Calculated properties

Compound; System; Method; Remark; Result
P substituting for Si at the coincidence interface of Pnma NiSi(010) with two sheets of graphene; substituting for Si 1.4 Å from the interface plane, one solute atom per 1.13 nm², matched at 4:21 surface cells, rotated by 12.6°, graphene strained by 2.4% and 1%; r²SCAN+rVV10; "not checked against measurements; an idealized interface, with no sites tried inside the graphene"; segregation energy E_seg (zero: solute substituting in bulk NiSi, negative: bound) -0.51 eV
Co substituting for Ni at the (101) twin boundary in MnP-type NiSi; one solute atom per 1.01 nm²; RPBE; not checked against measurements; E_seg at the most stable segregation site, relative to a substitutional site in bulk NiSi (negative if bound) 0.07 eV